Calculated properties

Q: What does r²SCAN with HSE06 band edges give for a Tm contact to GaN(10-10) (remark: this method failed its lab check; 4f levels left out)?
A: The n-type SBH is 0.51 eV and the p-type SBH is 2.65 eV.